| formula | space group | system | method | remark | result |
|---|---|---|---|---|---|
| wurtzite cadmium sulfide | P6<sub>3</sub>mc | Au in an interstitial position (Au<sub>i</sub>) | r2SCAN+rVV10 with HSE06 band edges | a lower state may be missing | highest stable charge 1 e; lowest stable charge 0.00 e |
| ZrO<sub>2</sub> in space group Pca2₁ (No. 29) | - | coherent with the (101) plane of the polar phase at +1% biaxial strain, in its own most stable orientation | HSE06 on r2SCAN+rVV10 geometries | not checked against measurements | computed band gap 5.49 eV |
| AlN(10-10) passivated with one NH<sub>2</sub> group on every outermost Al and one H atom on every outermost N | - | band of the bend of NH bonded to three Al (the higher in wavenumber of 2 such; one mode per cell) at the reacting site before the step N-H* + MoO2Cl2 → N-MoO2Cl* + HCl, slab model with a cell area of 0.9 nm² | r2SCAN+rVV10 | not checked against measurements | infrared intensity (per cell, field normal to the surface) 0.1 km/mol |
| monoclinic hafnium oxide | - | Ta-N pair (Ta<sub>Hf</sub>–N<sub>i</sub>), charge -3, spin 1/2, about C1 symmetry, nucleus: N with 1 Ta at 2.10 Å, 3 Hf at 2.12 to 2.23 Å and 1 O at 2.38 Å, part of the defect, 2.1 Å from the atom with the most spin | DD-PBE0 on HSE06 geometries | - | isotropic ¹⁴N hyperfine coupling a -2.76 MHz; axial ¹⁴N hyperfine coupling b (A∥ = a + 2b) 1.54 MHz; net spin on the atom (in its Voronoi cell) 0.034 electrons |
| low-cristobalite SiO<sub>2</sub>(101) with 4.9 single silanol groups per square nanometre | - | reaction O-Ni(C5H5)* + HCOOH → O-Ni(O2CH)* + CpH (co-reactant's ligand exchange; following O-H* + NiCp2 → O-Ni(C5H5)* + CpH; the grafted Ni is bonded to one O of the surface), 1.63 nm² simulation cell | RPBE//r2SCAN+rVV10 | r2SCAN+rVV10 missed its lab check on barriers; a barrierless path may exist; a higher saddle may lie on the way; a spin crossing wasn't calculated; the path ends above the lowest product, and the step's own rise may be far lower | overall barrier (largest rise from any state to a later one, desorption included) 0.86 eV |
| 2H-MoS<sub>2</sub>:Ru (P63/mmc, [Ru] = 7.7×10²⁰ cm⁻³, 4.17% of Mo sites) | - | 3D bulk layered phase, charge-neutral ordered dopants, undoped r2SCAN+rVV10 cell, mm2 dopant site, no spin-orbit | TASK on r2SCAN+rVV10 geometries | not checked against measurements; another form is close in energy, and other methods may prefer it | shift on doping of the lowest level into which the conduction band edge splits -0.250 eV; spectral weight of the lowest level into which the conduction band edge splits 10 %; shift on doping of the second-lowest level into which the conduction band edge splits 0.017 eV; spectral weight of the second-lowest level into which the conduction band edge splits 65 % |
| cubic yttrium oxide | - | Co in an interstitial position (Co<sub>i</sub>), at the global minimum of its migration energy profile | HSE06 hybrid DFT | the supercell may bias an open shell's anisotropy; not checked against measurements | lowest principal value of the elastic dipole (positive if it expands the crystal) (charge +1, Fermi level at the valence band top) 2.8 eV; middle principal value of the elastic dipole (positive if it expands the crystal) (charge +1, Fermi level at the valence band top) 2.8 eV; highest principal value of the elastic dipole (positive if it expands the crystal) (charge +1, Fermi level at the valence band top) 6.7 eV |
| ordered Hf<sub>0.5</sub>Zr<sub>0.5</sub>O<sub>2</sub> | Pc | Ta-vacancy pair (TaHf–VHf), ordered alloy, ground-state structure in each charge state | HSE06 hybrid DFT | not checked against measurements | lowest principal value of the elastic dipole (positive if it expands the crystal) (charge -3, Fermi level at the valence band top) 0.8 eV; middle principal value of the elastic dipole (positive if it expands the crystal) (charge -3, Fermi level at the valence band top) 8.3 eV; highest principal value of the elastic dipole (positive if it expands the crystal) (charge -3, Fermi level at the valence band top) 11.3 eV |